DFT results

formula & symmetry & system & theory & remark & result \\
\hline
tetragonal ordered InP₀.₂₅As₀.₅Sb₀.₂₅ & P4̄m2 & C substituting for P, sublattice concentration 1/4 & r²SCAN & - & lattice constant a 4.301 Å; lattice constant c 12.34 Å; mean distance from the doped site to its 4 nearest neighbours 2.245 Å; change in volume per atom -2.779 % \\
MgCN2 & R-3m & Se substituting for N, 1 in 32 & DFT-LDA & - & net spin moment of the cell 1 μB; largest spin moment on one atom 0.223 μB \\
BaSe2S & P-421m & - & GGA-PBEsol & without LO-TO splitting & highest zone-center phonon 352 cm⁻¹ \\
triclinic cupric tungstate & - & Sc substituting for W, sublattice concentration 1/4 & AM05 & not the ground state; doubtful: it includes the strain energy of another functional's geometry & substitution energy 1.20 eV \\
Ni3Sn-type InNi₃ & - & Au substituting for Ni, sublattice concentration 1/18 & r²SCAN & doubtful & spin polarisation near the Fermi level -37.20 %; net spin moment of the cell 3.764 μB \\
chalcopyrite zinc tin diphosphide & I4̄2d & Au substituting for Sn, sublattice concentration 1/8 & r²SCAN & - & lattice constant a 5.646 Å; lattice constant c 11.17 Å; mean distance from the doped site to its 4 nearest neighbours 2.413 Å; change in volume per atom -1.416 % \\
cubic PdSSn & P2₁3 & (001) face, 12.2 Å thick & GW (G0W0 from r2SCAN) & - & computed band gap 0.82 eV \\
monoclinic Cu₁₀MoV & C2/m & - & optPBE-vdW & doubtful: it includes the strain energy of another functional's geometry & formation energy 0.22 eV per atom \\
Nb2NiGe2 & C2/m & - & r²SCAN & - & lattice constant a 9.733 Å; lattice constant b 3.771 Å; lattice constant c 9.325 Å; density 8.558 g/cm³; mean distance to the nearest neighbour 2.426 Å; β of the conventional cell 117.9 ° \\
tetragonal Mo₄Ta₃Ti & P4/mmm & neutral missing Ta atom (site 1 of 3), 32-site supercell & r²SCAN & - & mean outward shift of the defect site's first shell of neighbours -0.105 Å; largest shift of a host atom 0.106 Å \\
Zr4CoNi3Si4 & Pm & - & PET-OMat-S (machine-learned potential) & - & formation energy -0.89 eV per atom \\
Ti4AuAsN2 & P-6m2 & (11-20) surface, 7.7 Å film & HSE & - & work function 3.66 eV \\
trigonal Au₃Ni₂PdSn₆ & P3̄m1 & - & HSE & - & computed band gap 0.00 eV \\
tetragonal ordered Y₂Ge₀.₅Sn₀.₅Se & I4̄m2 & neutral Se-on-Ge antisite defect, 32-atom supercell, referenced to the pure elements & mBEEF & doubtful: it includes the strain energy of another functional's geometry & formation energy -2.20 eV \\
C14 Laves phase Re₂Zr & - & - & PET-MAD-S 1.6 (machine-learned potential) & - & formation energy -0.41 eV per atom \\
TaIr7 & Fm-3m & neutral H interstitial, 32-atom cell, Ir-rich & optB88-vdW & doubtful: it includes the strain energy of another functional's geometry & formation energy 1.11 eV \\